crystal & functional & adsorption energy of atomic oxygen at 1/4 monolayer coverage [eV] & adsorbate-induced work function change at 1/4 ML [eV] \\
\hline
oxygen on a monolayer of Fe on Co(0001) at +2% strain & the mean of r²SCAN and BEEF-vdW & -3.68 & 0.67 \\